Computed values

DFT (r2SCAN) predicts that a free-standing 0.47 nm diameter [111] nanowire of cubic wolfram (W) [Im-3m] (3 atoms/cell) (remark: magnetic here, unlike the bulk, perhaps spuriously) has a mean change in bond length on relaxing from the ideal cut of -6.5 % and a largest distance between nuclei across the wire of 2.3 Å.
DFT (r2SCAN) gives a free-standing 0.77 nm diameter [110] nanowire of TaP [I41md] (14 atoms per repeat, as Ta7P7) (remark: partly reconstructed from the ideal cut) a mean change in bond length on relaxing from the ideal cut of 3.1 % and a largest distance between nuclei across the wire of 7.1 Å.
DFT (r2SCAN) gives a free-standing 0.81 nm diameter [111] nanowire of cubic rhodium aluminide (RhAl) [Pm-3m] (modeled as a periodic Al10Rh10 cell of 20 atoms) a mean change in bond length on relaxing from the ideal cut of -1.7 % and a largest distance between nuclei across the wire of 7.1 Å.
DFT (r2SCAN) gives a free-standing 1.21 nm diameter [100] nanowire of cubic cobalt monosilicide (CoSi) [P2_13] (modeled as a periodic Co24Si24 cell of 48 atoms) (remark: magnetic here, unlike the bulk, perhaps spuriously) a mean change in bond length on relaxing from the ideal cut of -0.7 % and a largest distance between nuclei across the wire of 11.3 Å.